tetragonal As₂HfNbSi₂ [P4mm]
functional: DFT-HSE06
formation energy: -0.74 eV/atom

tetragonal InLaLi₂O₄ [I4̄2m]
functional: RPA@r2SCAN
formation energy: -2.45 eV/atom

ScHgGaAl [Pmmm]
functional: DFT-HSE06
formation energy: -0.42 eV/atom

trigonal Ge₃PbSiSn₇ [P3m1]
functional: PET-MAD-S 1.6 (machine-learned potential)
formation energy: 0.10 eV/atom